Computed values

Ni₂GaS₃ (No. 9) was studied in r²SCAN-L, where its density of states within about 0.4 eV of the Fermi level equals 0.820 states/eV per atom. TiAl3-type Pd₃In (No. 139) (-1.5% uniaxial strain along [100]) was studied in TASK, where its density of states within about 0.2 eV of the Fermi level equals 0.355 states/eV per atom and its mean Fermi velocity equals 7.411 10⁵ m/s. MgCu₅S₅Se (No. 156) (+0.75% biaxial strain in the (0001) plane) was studied in r2SCAN meta-GGA, where its lattice constant a equals 3.765 Å, its lattice constant c equals 18.21 Å, its density equals 4.318 g/cm³, its mean distance to the nearest neighbour equals 2.269 Å, its shortest distance from Mg to its first shell of neighbours equals 2.377 Å and its longest distance from Mg to its first shell of neighbours equals 2.450 Å. Sc₆WO₁₂ (No. 148) (at 1.5 GPa) was studied in M11, where its calculated band gap equals 10.17 eV. In₄AlN₃As₂ (No. 8) (on the lattice of In4AlN3P2) was studied in HSE06 hybrid DFT, where its density of states within about 0.2 eV of the Fermi level equals 0.039 states/eV per atom. Within HISS, Li₃NpS₄ (No. 69) (remark: doubtful) is found to have a calculated band gap of 0.89 eV. Ge₅Si₄C (No. 44) (+3% biaxial strain in the (001) plane) was studied in r2SCAN meta-GGA, where its density of states within about 0.2 eV of the Fermi level equals 0.035 states/eV per atom, its energy relative to the unstrained cell equals 17.77 meV/atom and its mean in-plane stress, positive in tension equals 4.829 GPa. Lu₂Ge₂Te₇ (No. 12) was studied in r2SCAN meta-GGA, where its calculated band gap equals 0.00 eV. Mn₃Ge (No. 221) was studied in PBEsol+SOC, where its net moment equals 1.25 μB/atom. Experiment gives Mn3Ge (D0_22, I4/mmm) a saturation moment per atom of 0.23 μB (298 K, composition Mn3.4Ge). Y3Sc3AsSe5 (Cm) was studied in PET-MAD-S 1.6 (machine-learned potential), where its energy of formation equals -1.90 eV/atom. Within r2SCAN meta-GGA, Ba₆MoW₃O₁₈ (No. 146) is found to have a hole mass (harmonic mean over directions) of 4.428 m_e. Within MS2, Ti₅Sb (No. 65) is found to have a density of states within about 0.2 eV of the Fermi level of 1.130 states/eV per atom. C₂Cl₂FNS (No. 19) (+1.2% biaxial strain in the (001) plane) was studied in r²SCAN+D3(BJ), where its energy relative to the unstrained cell equals 0.219 meV/atom and its mean in-plane stress, positive in tension equals 0.148 GPa. Within HSE06 hybrid DFT, La₅Y₃Sb₈ (No. 166) (+2.25% biaxial strain in the (0001) plane) is found to have a calculated band gap of 0.00 eV. AgCd₂AlSe₄ (No. 121) was studied in DFT (PBEsol), where its bulk modulus equals 57 GPa. Pt2Ni3Pb4 (P3m1) was studied in MACE-MPA-0 (machine-learned potential), where its volume equals 19.7 Å³/atom. V₂Ta₅ (No. 139) (on the lattice of Zr2Ta5) was studied in r2SCAN meta-GGA, where its mean distance to the nearest neighbour equals 2.903 Å and its mean distance from the V site to its 13 nearest neighbours equals 3.013 Å. ZnHfO₃ (No. 167) was studied in DFT-LDA, where its calculated band gap equals 3.40 eV. MgCd₂Zn₂O₅ (No. 8) was studied in SevenNet-l3i5+D3(BJ) (machine-learned potential), where its volume equals 13.7 Å³/atom. SrO₄ (strontium superoxide) (No. 15) (+1.2% shear strain between [100] and [010]) was studied in DFT-LDA, where its calculated band gap equals 0.00 eV. Ti2MnRh2CuGa2 (P-4m2) was studied in PET-OMat-S (machine-learned potential), where its volume equals 13.8 Å³/atom. Within LMBJ, Mg7ZnO8 (R-3m) is found to have a hole mass (harmonic mean over directions) of 2.012 m_e. LiSb₃O₄Br₂ (No. 38) was studied in r²SCAN+D4+SOC, where its calculated band gap equals 1.91 eV. Nb8Re (I4/mmm) was studied in vdW-DF3-opt2, where its volume equals 17.3 Å³/atom. Within DFT-LDA, Pt₈SbP₂ (No. 12) is found to have a volume of 15.6 Å³/atom. Within Stillinger-Weber (force field), Zn₂SSe (No. 31) is found to have an energy relative to the Pm order of -1.158 meV/atom. Within PET-OMat-S (machine-learned potential), Ti₅W₄ (No. 164) (remark: without LO-TO splitting) is found to have a top optical phonon of 236 cm-1. V2NiAl2B2 (Cmmm) (-1% biaxial strain in the (001) plane) was studied in r2SCAN meta-GGA, where its lattice constant a equals 2.929 Å, its lattice constant b equals 16.49 Å, its lattice constant c equals 3.037 Å, its density equals 5.348 g/cm³, its mean distance to the nearest neighbour equals 2.146 Å and its shortest distance from V to its first shell of neighbours equals 2.217 Å. GaSc₂B₂P₄N (No. 44) was studied in PET-MAD-S 1.6 (machine-learned potential), where its bulk modulus equals 87 GPa. Within r2SCAN meta-GGA, CaCo₂Sn₂ (No. 139) is found to have a lattice constant a of 4.203 Å, a lattice constant c of 11.16 Å, a density of 6.657 g/cm³ and a mean distance to the nearest neighbour of 2.647 Å. Cs₄TiVF₁₀ (No. 12) was studied in DFT (PBEsol), where its energy of formation equals -3.00 eV/atom. Cu₇Ni₂Sn₂Sb (No. 164) was studied in DFT (PBEsol), where its energy of formation equals -0.01 eV/atom.